DFT-PBE run on NiAgCu₂ in #160, uniaxial [0001] strain of +1% finished: volume = 13.3 Å^3/atom
DFT-PBE run on TiNb₃Ru₄ in #65 finished: volume = 15.5 Å^3/atom
MACE-MPA-0 (machine-learned potential) run on Cu₃In₅Al in #156 finished: bulk modulus B_0 = 57 GPa
DFT-PBEsol run on W in #229 finished: bulk modulus B_0 = 334 GPa [lab value: bulk modulus 299 GPa (single crystal, from elastic constants)]